Relaxed structures from a DFT study of Be on Al's site at the As core of the 90° Shockley partial in AlAs (F-43m)

They can include metastable forms and reference structures, such as a clean host or a free molecule. Learned potentials proposed many of the starting structures, and made any amorphous part.

The defect in the dipole's cell (Al287As288Be, charge -1), relaxed in r2SCAN:
576
Lattice="19.6482 -19.728 0.0167 22.0094 19.728 -0.0284 0 0 16.0645" pbc="T T T"
Al 22.729 -16.004 0.017
As 15.684 -13.552 0.012
As 22.621 -13.545 0.023
Al 18.017 -12.722 0.019
As 11 -10.261 0.025
As 17.986 -10.264 0.015
As 24.877 -10.248 0.016
Al 13.344 -9.426 0.009
As 20.339 -6.996 0.014
As 27.223 -7.005 0.005
Al 15.733 -6.156 0.009
Al 22.654 -6.174 0.012
Al 29.53 -6.223 0.024
Al 8.616 -6.122 0.018
As 29.602 -3.752 0.019
As 36.276 -3.797 -0.007
As 8.52 -3.666 0.017
As 22.793 -3.703 0.002
Al 3.815 -2.858 0.009
Al 18.222 -2.886 0.009
As 18.588 -0.437 -0.004
Al 1.1 0.426 0.014
Al 7.93 0.405 0.038
As 35.475 2.836 0.01
As 21.199 2.873 -0.004
Al 23.526 3.713 -0.006
Al 37.803 3.718 -0.013
Al 16.689 3.753 -0.001
As 30.655 6.121 0.04
As 16.755 6.196 0.007
As 23.637 6.173 0
Al 19.05 7 0.001
Al 25.967 6.991 0.006
Al 32.995 6.979 0.006
As 12.151 9.419 -0.01
As 19.067 9.453 0.006
As 26.002 9.455 0.001
Al 14.452 10.212 0.028
Al 21.367 10.284 -0.003
Al 28.331 10.284 0.012
As 21.323 12.744 -0.008
As 28.301 12.749 -0.006
Al 16.717 13.481 -0.002
Al 23.631 13.571 -0.011
As 23.512 16.03 -0.024
Al 18.883 16.832 -0.022
Al 20.325 -9.467 0.066
As 3.435 -0.413 0.071
Al 30.637 3.638 0.101
As 14.428 12.66 0.074
Al 31.917 -3.022 0.231
Al 13.981 0.611 0.25
As 32.475 -0.612 0.744
Al 11.654 0.604 1.359
As 34.778 -0.615 1.752
As 12.264 -3.576 1.858
As 28.85 -0.476 1.943
Al 24.373 0.424 1.936
As 10.969 2.93 1.92
As 16.98 -16.836 2.014
Al 19.294 -15.994 2.019
As 19.179 -13.545 2.023
As 26.06 -13.523 1.992
Al 14.49 -12.75 2.026
Al 21.479 -12.667 2.026
As 14.501 -10.272 2.02
As 28.331 -10.279 1.998
Al 23.692 -9.466 2.025
Al 30.644 -9.53 2.01
Al 9.836 -9.396 2.036
As 30.64 -7.093 2.016
As 16.869 -6.985 2.023
As 23.78 -7.001 2.017
As 9.846 -6.903 2.023
Al 26.081 -6.196 2.009
Al 12.202 -6.061 1.954
As 5.031 -3.667 2.026
As 19.339 -3.721 2.024
As 26.194 -3.729 2.002
Al 35.148 -3.048 2.018
Al 21.669 -2.872 2.01
Al 28.496 -2.938 2.018
Al 14.712 -2.821 1.987
As 22.027 -0.416 1.988
Al 17.552 0.402 2.033
Al 39.321 0.441 1.969
As 4.223 2.875 2
As 17.771 2.866 2.007
As 24.697 2.876 1.992
Al 34.202 3.595 2.022
Al 20.072 3.702 2.008
Al 27.061 3.683 2.003
Al 6.487 3.759 1.963
Al 13.235 3.791 1.97
As 34.155 6.089 2.004
As 13.295 6.228 2.005
As 20.18 6.163 2.009
As 27.144 6.153 2.009
Al 8.707 7.008 1.958
Al 15.602 6.983 2.015
Al 22.487 7 2.009
As 15.611 9.429 2.032
As 22.523 9.463 2.007
As 29.519 9.452 2.021
Al 17.905 10.251 2.015
Al 24.84 10.293 2.008
As 17.866 12.706 2.016
As 24.811 12.757 2
Al 20.156 13.549 2.002
Al 27.134 13.598 2.005
As 20.037 16.008 1.987
Al 22.325 16.855 1.983
As 21.987 19.308 1.985
As 21.379 -10.226 2.136
Al 16.863 -9.461 2.064
Al 32.929 -6.312 2.124
Al 19.227 -6.201 2.064
Al 7.359 -2.788 2.059
As 15.276 -0.423 2.063
Al 4.642 0.431 2.054
Al 29.489 6.967 2.051
As 7.022 -0.341 2.178
As 31.767 2.784 2.155
As 32.89 -3.874 2.267
Al 31.079 0.414 2.478
As 11.798 -0.388 3.675
Al 11.209 -2.76 3.928
As 38.115 -0.421 3.918
Al 27.699 0.413 3.899
Al 35.74 0.426 3.888
Al 9.864 3.782 3.949
As 20.442 -16.846 4.023
Al 22.741 -16.005 4.027
As 22.619 -13.557 4.022
As 15.698 -13.547 4.022
Al 18.024 -12.669 4.022
Al 24.915 -12.735 4.015
As 10.999 -10.271 4.035
As 24.873 -10.287 4.016
As 18.125 -10.224 4.019
Be 20.305 -9.458 4.019
Al 27.17 -9.501 4.009
Al 13.332 -9.402 4.014
As 20.343 -7.148 4.017
As 27.181 -7.058 4.015
As 13.345 -6.911 3.993
Al 29.493 -6.346 4.024
Al 22.6 -6.204 4.015
Al 15.715 -6.132 4.026
Al 8.689 -6.004 4.034
As 29.49 -3.923 4.008
As 36.283 -3.773 4.048
As 15.81 -3.66 4.036
As 22.781 -3.729 4.01
As 8.716 -3.488 4.038
Al 3.794 -2.867 4.024
Al 18.198 -2.864 4.023
Al 25.091 -2.894 4.005
As 3.442 -0.417 4.016
As 25.401 -0.431 3.977
Al 1.123 0.432 3.997
Al 14.096 0.388 4.038
Al 20.923 0.416 4.027
As 28.214 2.839 4.033
As 14.326 2.862 3.964
As 21.213 2.873 4.012
As 35.459 2.868 4.009
As 7.563 3.014 3.997
Al 16.624 3.682 4.006
Al 23.539 3.71 4.004
Al 37.805 3.722 3.986
As 16.722 6.144 4.02
As 9.855 6.228 3.96
As 23.651 6.176 4.011
Al 12.151 7.011 4.008
Al 19.024 6.97 4.016
Al 25.98 7.004 4.014
Al 32.996 6.967 4.019
As 12.146 9.45 4.017
As 19.053 9.428 4.019
As 26.025 9.477 4.012
Al 14.459 10.203 4.047
Al 21.354 10.27 4.015
Al 28.358 10.325 4.021
As 21.315 12.73 4.009
As 28.363 12.811 4.008
Al 16.719 13.497 4.033
Al 23.621 13.562 4.005
As 23.497 16.019 3.993
Al 18.879 16.854 3.985
As 18.584 -0.416 4.079
As 30.651 6.113 4.082
As 14.446 12.64 4.091
Al 30.622 3.631 4.15
Al 31.699 -3.047 4.269
Al 8.045 0.615 4.271
As 31.188 -0.626 4.803
Al 10.368 0.601 5.381
As 28.876 -0.622 5.78
As 21.372 -10.234 5.907
As 34.806 -0.479 5.926
Al 39.302 0.43 5.936
As 10.979 2.935 5.936
As 16.96 -16.846 6.023
Al 19.282 -16.004 6.028
As 19.17 -13.553 6.025
As 26.058 -13.523 6.036
Al 14.524 -12.712 6.025
Al 21.473 -12.677 6.018
As 28.332 -10.278 6.017
As 14.517 -10.245 6.012
Al 16.876 -9.453 5.978
Al 23.686 -9.476 6.009
Al 30.64 -9.509 6.044
Al 9.837 -9.399 6.042
As 16.882 -6.984 6.018
As 23.766 -7.014 6.018
As 9.845 -6.907 6.038
Al 19.236 -6.2 5.974
Al 26.067 -6.225 6.022
Al 12.199 -6.062 6.02
As 26.155 -3.769 6.021
As 5.008 -3.698 6.024
As 19.348 -3.726 6.014
As 12.254 -3.573 6.022
Al 28.46 -3.044 6.005
Al 21.676 -2.877 6.014
Al 35.123 -2.945 6.037
Al 7.324 -2.805 6.029
As 22.042 -0.424 6.026
Al 24.356 0.436 6.003
As 4.214 2.88 6.023
As 17.747 2.862 6.019
As 24.682 2.887 6.019
Al 13.267 3.723 5.981
Al 20.062 3.691 6.015
Al 27.033 3.706 6.019
Al 6.487 3.759 6.03
As 13.289 6.176 6.002
As 20.173 6.155 6.022
As 27.135 6.17 6.029
As 34.203 6.167 6.025
Al 8.709 7.004 5.98
Al 15.592 6.967 6.03
Al 22.485 6.989 6.018
As 22.519 9.452 6.021
As 29.514 9.468 6.036
Al 17.906 10.235 6.028
Al 24.837 10.28 6.02
As 17.876 12.687 6.028
As 24.801 12.741 6.012
Al 20.157 13.554 6.015
Al 27.122 13.575 6.01
As 20.037 16.018 5.997
Al 22.327 16.862 5.999
As 22.003 19.319 5.973
As 30.638 -7.068 6.053
Al 32.938 -6.304 6.111
Al 14.673 -2.799 6.061
As 6.747 -0.408 6.103
Al 4.474 0.421 6.062
Al 17.384 0.411 6.071
Al 34.278 3.705 6.05
Al 29.478 6.989 6.065
As 15.607 9.416 6.053
As 32.908 -3.862 6.197
As 14.997 -0.35 6.185
As 31.945 2.837 6.174
Al 32.594 0.457 6.488
As 10.222 -0.406 7.681
Al 10.842 -2.785 7.935
Al 27.94 0.42 7.915
Al 35.962 0.403 7.887
As 20.432 -16.848 8.038
Al 22.729 -16.005 8.038
As 15.685 -13.551 8.04
As 22.622 -13.545 8.024
Al 18.017 -12.722 8.033
Al 24.913 -12.696 8.029
As 17.986 -10.264 8.03
As 24.877 -10.248 8.017
Al 20.325 -9.466 7.979
Al 27.189 -9.462 8.02
Al 13.344 -9.427 8.022
As 13.375 -6.953 8.007
As 20.339 -6.996 8.028
As 27.223 -7.005 8.032
Al 15.733 -6.156 8.021
Al 22.654 -6.174 8.026
Al 8.616 -6.122 8.049
As 29.602 -3.752 8.05
As 36.276 -3.797 8.025
As 8.52 -3.666 8.049
As 15.858 -3.696 8.026
As 22.793 -3.703 8.03
Al 3.815 -2.858 8.042
Al 18.223 -2.886 8.023
Al 25.111 -2.871 8.022
As 18.588 -0.437 8.024
As 25.561 -0.421 7.953
As 38.264 -0.431 7.974
Al 1.1 0.426 8.044
Al 20.903 0.417 8.012
As 35.475 2.836 8.041
As 7.627 2.879 8.01
As 21.199 2.873 8.027
As 28.245 2.861 8.005
As 14.405 3.012 8.016
Al 23.526 3.713 8.025
Al 37.803 3.718 8.016
Al 9.882 3.765 7.951
Al 16.689 3.753 8.031
As 9.852 6.209 7.982
As 16.755 6.197 8.039
As 23.637 6.173 8.032
Al 12.157 6.978 8.011
Al 19.05 7 8.033
Al 25.967 6.991 8.038
Al 32.995 6.979 8.035
As 12.151 9.419 8.022
As 19.067 9.453 8.039
As 26.002 9.455 8.033
Al 21.367 10.284 8.029
Al 28.331 10.284 8.044
As 21.323 12.744 8.025
As 28.301 12.749 8.027
Al 16.717 13.481 8.03
Al 23.631 13.571 8.021
As 23.512 16.03 8.008
Al 18.883 16.832 8.009
As 11 -10.261 8.053
Al 29.53 -6.223 8.054
As 3.435 -0.413 8.102
Al 7.93 0.405 8.07
Al 30.637 3.638 8.131
As 30.655 6.121 8.071
Al 14.452 10.212 8.061
As 14.428 12.66 8.107
Al 31.917 -3.022 8.263
Al 13.981 0.611 8.282
As 32.475 -0.612 8.776
Al 11.654 0.604 9.391
As 34.778 -0.616 9.782
As 12.264 -3.576 9.889
As 16.977 -16.839 10.044
Al 19.294 -16.005 10.048
As 19.175 -13.552 10.045
As 26.06 -13.524 10.02
Al 14.487 -12.755 10.049
Al 21.49 -12.729 10.041
As 14.483 -10.275 10.044
As 21.444 -10.273 10.027
As 28.327 -10.278 10.025
Al 23.752 -9.456 10.038
Al 30.642 -9.53 10.04
Al 16.828 -9.45 10.039
As 30.639 -7.093 10.048
As 23.785 -6.995 10.039
Al 19.204 -6.172 10.037
Al 26.091 -6.192 10.037
Al 12.201 -6.061 9.983
As 19.335 -3.704 10.05
As 26.195 -3.726 10.032
Al 21.673 -2.868 10.034
Al 28.499 -2.937 10.049
Al 14.711 -2.821 10.015
As 28.851 -0.475 9.975
As 22.026 -0.413 10.018
Al 24.374 0.426 9.966
Al 39.32 0.439 10.001
As 4.222 2.877 10.027
As 10.969 2.93 9.952
As 17.771 2.865 10.038
As 24.697 2.878 10.024
Al 20.072 3.702 10.04
Al 27.062 3.683 10.035
Al 6.487 3.757 9.994
Al 13.235 3.791 10.003
As 34.153 6.088 10.035
As 13.294 6.228 10.038
As 20.18 6.163 10.042
As 27.144 6.153 10.041
Al 8.708 7.009 9.988
Al 15.602 6.983 10.047
Al 22.488 7 10.041
As 22.523 9.463 10.04
Al 17.905 10.251 10.048
Al 24.841 10.293 10.04
As 17.866 12.706 10.049
As 24.811 12.757 10.033
Al 20.156 13.549 10.034
Al 27.134 13.598 10.037
As 20.037 16.008 10.019
Al 22.325 16.854 10.015
As 21.987 19.308 10.016
Al 9.838 -9.395 10.065
As 16.861 -6.979 10.051
As 9.846 -6.903 10.055
As 5.031 -3.666 10.058
Al 35.148 -3.049 10.05
Al 7.359 -2.788 10.091
As 15.276 -0.424 10.095
Al 4.642 0.432 10.085
Al 17.552 0.4 10.062
Al 34.2 3.593 10.052
Al 29.49 6.967 10.082
As 15.61 9.428 10.065
As 29.52 9.453 10.053
Al 32.929 -6.313 10.156
As 7.021 -0.34 10.21
As 31.766 2.784 10.187
As 32.889 -3.874 10.298
Al 31.08 0.413 10.51
As 11.798 -0.388 11.708
Al 27.703 0.415 11.931
Al 35.738 0.421 11.92
Al 24.925 -12.742 12.047
As 24.879 -10.291 12.049
Al 27.18 -9.5 12.041
Al 13.327 -9.4 12.046
As 27.182 -7.058 12.048
As 20.344 -6.998 12.049
As 13.343 -6.91 12.026
Al 22.659 -6.171 12.047
As 29.49 -3.923 12.041
As 22.788 -3.707 12.043
Al 25.103 -2.884 12.038
Al 11.209 -2.761 11.96
As 3.443 -0.415 12.049
As 25.404 -0.424 12.009
As 38.114 -0.422 11.95
Al 1.123 0.429 12.03
As 14.326 2.861 11.997
As 21.213 2.874 12.044
As 35.453 2.862 12.041
As 7.562 3.014 12.029
Al 16.625 3.681 12.039
Al 23.539 3.71 12.036
Al 37.799 3.707 12.019
Al 9.864 3.782 11.981
As 9.854 6.229 11.992
As 23.651 6.176 12.043
Al 12.151 7.011 12.04
Al 19.024 6.97 12.048
Al 25.98 7.004 12.047
As 12.143 9.45 12.05
As 26.026 9.477 12.045
Al 21.354 10.27 12.047
As 21.315 12.73 12.042
As 28.363 12.811 12.04
Al 23.622 13.562 12.038
As 23.497 16.02 12.025
Al 18.879 16.853 12.018
As 20.442 -16.848 12.055
Al 22.745 -16.017 12.059
As 15.681 -13.562 12.055
As 22.626 -13.563 12.054
Al 18.013 -12.735 12.054
As 10.997 -10.271 12.067
As 17.983 -10.275 12.052
Al 20.31 -9.46 12.051
Al 29.495 -6.345 12.056
Al 15.708 -6.127 12.058
Al 8.69 -6.004 12.067
As 36.282 -3.774 12.081
As 15.807 -3.658 12.068
As 8.717 -3.488 12.071
Al 3.794 -2.867 12.057
Al 18.193 -2.86 12.055
As 18.584 -0.415 12.112
Al 14.097 0.387 12.07
Al 20.924 0.417 12.059
As 28.215 2.841 12.065
As 16.723 6.142 12.053
As 30.651 6.113 12.114
Al 32.996 6.966 12.051
As 19.053 9.428 12.051
Al 14.457 10.202 12.08
Al 28.359 10.325 12.054
As 14.445 12.64 12.123
Al 16.718 13.496 12.065
Al 30.623 3.631 12.183
Al 31.7 -3.047 12.302
Al 8.045 0.615 12.303
As 31.189 -0.626 12.835
Al 10.368 0.601 13.413
As 28.876 -0.621 13.813
Al 28.463 -3.043 14.038
As 34.806 -0.481 13.96
Al 24.357 0.437 14.037
Al 39.301 0.427 13.969
As 10.979 2.935 13.968
Al 13.267 3.722 14.013
Al 20.062 3.69 14.048
As 13.289 6.176 14.034
Al 8.71 7.004 14.013
As 24.801 12.742 14.044
Al 20.157 13.554 14.047
Al 27.123 13.576 14.042
As 20.037 16.018 14.029
Al 22.327 16.861 14.031
As 22.003 19.319 14.006
As 16.958 -16.849 14.057
Al 19.282 -16.016 14.064
As 19.167 -13.561 14.067
As 26.058 -13.523 14.072
Al 14.521 -12.717 14.066
Al 21.483 -12.737 14.069
As 21.436 -10.28 14.077
As 28.329 -10.278 14.055
As 14.499 -10.249 14.052
Al 23.743 -9.467 14.06
Al 30.638 -9.509 14.078
Al 9.839 -9.399 14.077
Al 16.841 -9.442 14.068
As 30.637 -7.068 14.086
As 16.873 -6.979 14.054
As 23.77 -7.009 14.06
As 9.846 -6.907 14.071
Al 32.938 -6.304 14.143
Al 19.213 -6.172 14.066
Al 26.077 -6.222 14.059
Al 12.199 -6.062 14.056
As 26.156 -3.766 14.055
As 5.008 -3.698 14.056
As 19.344 -3.709 14.053
As 12.254 -3.573 14.055
Al 21.68 -2.873 14.056
Al 35.123 -2.946 14.07
Al 7.324 -2.805 14.062
Al 14.672 -2.799 14.097
As 6.747 -0.407 14.135
As 22.042 -0.421 14.06
Al 4.474 0.422 14.096
Al 17.384 0.409 14.107
As 4.213 2.882 14.061
As 17.748 2.86 14.053
As 24.682 2.888 14.052
Al 27.033 3.707 14.051
Al 34.277 3.703 14.084
Al 6.487 3.757 14.063
As 20.173 6.155 14.055
As 27.135 6.171 14.061
As 34.2 6.166 14.058
Al 15.591 6.966 14.062
Al 22.485 6.989 14.051
Al 29.478 6.989 14.098
As 15.607 9.415 14.084
As 22.519 9.452 14.053
As 29.516 9.468 14.069
Al 17.905 10.235 14.06
Al 24.837 10.28 14.052
As 17.875 12.687 14.061
As 32.907 -3.862 14.23
As 14.997 -0.351 14.218
As 31.944 2.836 14.207
Al 32.593 0.456 14.521
As 10.222 -0.406 15.713
Al 27.94 0.42 15.949
Al 35.961 0.402 15.92
As 13.375 -6.953 16.042
Al 10.842 -2.785 15.969
As 25.561 -0.421 15.986
As 38.264 -0.431 16.008
Al 20.903 0.417 16.048
As 7.627 2.879 16.044
As 28.245 2.861 16.038
As 14.405 3.012 16.047
Al 9.882 3.765 15.983
As 9.851 6.209 16.015
Al 12.157 6.978 16.043
As 20.432 -16.848 16.075
Al 24.912 -12.695 16.066
Al 27.188 -9.462 16.064
As 15.858 -3.696 16.061
Al 25.111 -2.871 16.058
